PET-OMat-S (machine-learned potential) run on Zn3Se2Te (space group P3m1) (remark: without LO-TO splitting) finished: ω_max(Γ) = 215 cm^-1
DFT (PBEsol) run on Cs2BaMg2S4 (space group C2/m) finished: static k value = 9.3